Simulation summary

Within r²SCAN, Ba2Ni5Sn4 [C2/m, monoclinic] is found to have an electrons per atom (filled shells, Ba 5p) of 6.0, a band centre from the Fermi level (filled shells, Ba 5p) of -13.79 eV, an electrons per atom (filled shells, Ni 3d) of 8.9, a band centre from the Fermi level (filled shells, Ni 3d) of -1.70 eV, an electrons per atom (filled shells, Sn 5s) of 1.6 and a band centre from the Fermi level (filled shells, Sn 5s) of -7.52 eV.

Within r²SCAN, Y2MgSnO6 [R3, rhombohedral] is found to have a mean electron mass of 0.49 electron masses.

cadmium hexacyanoruthenate(II) [P-31m, trigonal] was studied in r²SCAN, where its energy of formation equals 0.12 eV per atom.

Cs2ZrI2Br4 [I4/mmm, tetragonal] was studied in r²SCAN+rVV10, where its distance to the next valence band equals 0.00 eV.